When Mn₂WGe (P4/mmm) is calculated with DFT (LDA), the mean density of states in a window of roughly ±0.2 eV centred on E_F is 0.453 states/eV per atom, the Fermi-surface average of v_F is 3.509 10⁵ m/s, the polycrystalline shear modulus in the Voigt-Reuss-Hill approximation is 108.0 GPa, the isotropic Young's modulus in the Voigt–Reuss–Hill (VRH) scheme is 287.7 GPa, the c11 is 436.0 GPa and the c12 is 214.1 GPa.

We ran DFT-PBEsol on W8Re (I4/mmm) and found that its mean density of states in a window of roughly ±0.2 eV centred on E_F is 0.604 states/eV per atom, its polycrystalline shear modulus in the Voigt-Reuss-Hill approximation is 159.6 GPa, its isotropic Young's modulus in the Voigt–Reuss–Hill (VRH) scheme is 412.5 GPa, its c11 is 546.5 GPa, its c12 is 224.0 GPa and its c13 is 224.4 GPa.

When CuPd₅ (P4/mmm) is calculated with DFT-PBEsol, the mean density of states in a window of roughly ±0.2 eV centred on E_F is 1.705 states/eV per atom.

We ran DFT-PBEsol on Ru₅Nb₃Ti₂ (P4/mmm) (+1.5% shear strain between [001] and [110]) and found that its mean density of states in a window of roughly ±0.2 eV centred on E_F is 0.913 states/eV per atom, its energy difference ΔE with respect to the unstrained lattice is 0.845 meV atom⁻¹ and its τ is 1.247 GPa.